W2VMoS2Te5Se (P1, no. 1)
functional: SG4
remark: doubtful: it includes the strain energy of another functional's geometry
energy of mixing from W2Mo2S2Te5Se and W2V2S2Te5Se in the Cm structure: 5.337 meV/atom

Ag2H2OFI (P2_1, no. 4), neutral V(I) center, relative to the pure elements, supercell of 28 atoms
functional: PBEsol
formation energy: 2.88 eV

Co3NiCu2 (Pm)
functional: r²SCAN+rVV10
magnetic moment: 1.05 μB per atom

TiMo3S8 (Pmm2), neutral S vacancy (site 1 of 4), 24-atom cell
functional: HSE03
density of states within about 0.4 eV of the Fermi level: 0.146 states/eV per atom

Ti2MnRh2AuAlGa (I2_12_12_1, no. 24)
functional: r2SCAN
theoretical band gap: 0.00 eV

Pd2In3 (P-3m1), Mo substituting for In (11-fold site), 1 in 18
functional: r2SCAN
density of states within about 0.4 eV of the Fermi level: 0.328 states/eV per atom
spin polarisation near the Fermi level: 5.90 %
net spin moment of the cell: 2.744 μB
largest spin moment on one atom: 2.405 μB

rhombohedral BN, Si(N) center, 1 out of 32
functional: rVV10
substitution energy: 8.55 eV

(010) Be2CdSe3 surface (Fdd2, no. 43), film 5.8 angstroms in thickness
functional: HSEsol
electron affinity: 3.15 eV

V6Nb (R-3, no. 148)
functional: r²SCAN+SOC
theoretical band gap: 0.00 eV

VRu8 (I4/mmm, no. 139)
functional: MACE-MPA-0 (machine-learned potential)
volume: 14.0 Å³ per atom

Mg2Ta2Ir3 (R-3m), Pt substituting for Ir (11-fold site), 1 in 12
functional: r²SCAN+SOC
remark: doubtful: it includes the strain energy of another functional's geometry
substitution energy: -0.10 eV

Au2Ag3 (I4/mmm, no. 139), Zn(Ag) center (next to 4 Ag and 8 Au), 1 out of 15
functional: PBEsol
substitution energy: -0.32 eV

Ta8Ru (I4/mmm)
functional: LDA
remark: doubtful: it includes the strain energy of another functional's geometry
formation energy: -0.11 eV per atom

Ti2Si3Ge (C2, no. 5)
functional: PBEsol
volume: 14.3 Å³ per atom

Sc2NiAl (P4/mmm), (110) surface, 11.3 Å film
functional: HSE06
work function: 3.74 eV

MoPt2Si3 (Pmc2_1, no. 26), Ir(Pt) center (10-fold site), 1 out of 8
functional: LDA
density of states within about 0.4 eV of the Fermi level: 0.203 states/eV per atom

TaSn3S8 (C2/m), sheet, 2 layers
functional: HSE06+D3(BJ)
theoretical band gap: 0.00 eV

Cr4SnSe8 (R-3m), neutral Se vacancy (site 2 of 2), 26-atom cell, from the pure elements
functional: LDA
remark: doubtful: it includes the strain energy of another functional's geometry
formation energy: 1.80 eV

(001) Co4InO8 surface (F-43m, no. 216), film 4.1 angstroms in thickness
functional: PBEsol+DMFT
largest lasting moment of a d shell in the paramagnet: 0.935 μB
largest instantaneous moment of a d shell: 1.595 μB
mass enhancement of the quasiparticles: 2.792

La3IrSn3Ge2 (P-62m, no. 189)
functional: PBEsol
formation energy: -0.76 eV per atom

Y3RhGa3Sn2 (P-62m), (10-10) surface, 6.2 Å film
functional: LDA
remark: doubtful
density of states within about 0.2 eV of the Fermi level: 0.663 states/eV per atom

YScRhNi (F-43m), Ti substituting for Sc, 1 in 8
functional: PBEsol
substitution energy: 0.71 eV

NaAg2Cl3 (I4/mmm, no. 139), Br(Cl) center (next to 5 Ag and 1 Na), 1 out of 15
functional: MS-PBEl
substitution energy: 0.19 eV

LiZn2GaSe4 (I-42m)
functional: PBE0
theoretical widest gap near the Fermi level: 3.346 eV
theoretical gap between filled and empty levels: 3.346 eV